Computed values

4H-SnS<sub>2</sub> (P6<sub>3</sub>mc, #186)
functional: SCAN
remark: doubtful: it includes the strain energy of another functional's geometry
formation energy per atom: -0.5 eV atom⁻¹
observed: SnS2 (berndtite, P-3m1): formation enthalpy -40 kcal/mol

ordered InTe<sub>0.5</sub>Se<sub>0.5</sub> (R3m, #160)
functional: PET-OMat-S+D3(BJ) (machine-learned potential)
formation energy per atom: -0.4 eV atom⁻¹

NbTi<sub>3</sub>Si<sub>4</sub> (Pmmm, #47)
functional: DFT (LDA)
formation energy per atom: -0.6 eV atom⁻¹

ordered W<sub>0.5</sub>Mo<sub>0.5</sub>STe (Pm, #6)
functional: PBE+D3(BJ)
formation energy per atom: -0.5 eV atom⁻¹

samarium nickel arsenide SmNi4As12 (Im-3)
functional: DFT-PBE
formation energy per atom: -0.3 eV atom⁻¹

NaLiTe (P4/nmm, #129)
functional: PBE+SOC
formation energy per atom: -1.0 eV atom⁻¹

Sr<sub>3</sub>AsSb (Pm-3m, #221)
functional: SevenNet-0 (machine-learned potential)
formation energy per atom: -0.9 eV atom⁻¹

Fe<sub>2</sub>Co<sub>3</sub>Ni<sub>3</sub> (R-3m, #166)
functional: DFT-PBE
formation energy per atom: 0.1 eV atom⁻¹